First-principles data

Crystal	System	Theory	Remark	Optical (vertical) defect level for charge -2 → -3, referenced to the valence band edge of Si0.5Ge0.5 [eV]	E_relax after vertical transition (-2 → -3) [eV]	Optical (vertical) defect level for charge -3 → -2, referenced to the valence band edge of Si0.5Ge0.5 [eV]	E_relax after vertical transition (-3 → -2) [eV]	ΔQ (-2/-3) [amu^½ Å]
V_Si defect in the near-interface region of SiO2-on-Si0.5Ge0.5(001) with Si0.5Ge0.5 pseudomorphically strained to Si	Si0.5Ge0.5 side of interface 1, d = 7.9 Å, NN = 2 Ge + 2 Si	DFT-HSE06	one site in one model; one charge is only metastable; the defect moves or rebonds away from this site; this method missed its lab check; includes rebonding	1.18	0.15	0.93	0.10	9.5